Calculated properties

We ran r2SCAN+rVV10 on the (110) surface plane of Ti2CoPd intermetallic (space group P4/mmm) (d_slab = 7.9 Å) (remark: doubtful) and found that its work function is 4.1 eV.

We ran PBEsol+D3(BJ) on the (11-20) surface of Bi2Sb2Te3 (space group R-3m) (10.9 Å film) and found that its work function is 4.5 eV.

When the (11-20) surface of Mg4IrPtAl2 (space group P-6m2) (10.8 Å film) is calculated with rev-vdW-DF2, the work function is 4.3 eV.

When the (101) surface plane of MgCu2Zn4 intermetallic (space group I4/mmm) (d_slab = 7.7 Å) is calculated with PBEsol+D3(BJ), the work function is 4.5 eV.

We ran r2SCAN on a (001)-cut slab of indium vanadium oxide (InVO4) (thickness ~7 Å, S replacing the outermost O atoms) (remark: doubtful) and found that its work function is 5.3 eV.

We ran LDA on a (11-20)-cut slab of NiSn intermetallic (~14 Å thick) and found that its work function is 4.7 eV.

We ran HSE03 on Hf2Nb2CN2(100) (space group Imm2) (d_slab = 4.4 Å) and found that its work function is 3.2 eV.

We ran PBEsol on the (0001) surface of Ru2Co5 (space group R-3m) (14.2 Å film) and found that its work function is 5.3 eV.

We ran LDA on the (010) surface plane of copper iron sulfide (CuFe2S3) (space group Pnma) (d_slab = 4.8 Å) and found that its work function is 5.0 eV.

When the (010) surface plane of Nb5V intermetallic (space group C2/m) (d_slab = 20.4 Å) is calculated with r2SCAN, the work function is 4.6 eV.

We ran PBEsol on the (100) surface plane of technetium phosphide (Tc2P3) (space group C2/m) (d_slab = 20.4 Å) and found that its work function is 5.1 eV.

When the (11-20) surface of MgIr2Sn2 (space group P-3m1) (8.9 Å film) is calculated with vdW-DF-cx, the work function is 4.5 eV.